Computed values

| Compound | Symmetry | Method | Result |
|---|---|---|---|
| GeZr3 | P4_2/n, No. 86 | r²SCAN | bulk elastic modulus 116 GPa |
| LaSc2Mg9 | R-3m | r²SCAN | lanthanum electric field gradient (Vzz) -4.11 ×10²¹ V/m²; η of the EFG at La 0.00; La NQCC (absolute value) 20.5 MHz; highest pure quadrupole resonance frequency of lanthanum 4.38 MHz; scandium electric field gradient (Vzz) 0.49 ×10²¹ V/m²; η of the EFG at Sc 0.00 |